DFT results

r2SCAN+D3(BJ) predicts that the (100) Ti4N3 surface (No. 139) (6.3 Å slab) has a density of states within about 0.2 eV of the Fermi energy of 0.573 states/eV per atom.